r2SCAN+rVV10 run on Pm-3m NdHg(110) on P-1 In4Sn3O12(100) finished: minimum distance across the interface d_min = 2.20 Å, interface dipole barrier = -1.02 eV
r2SCAN+rVV10 run on monoclinic MgGeO3(110) with a fcc Pt(100) overlayer finished: minimum distance across the interface d_min = 2.08 Å, interface dipole barrier = 0.903 eV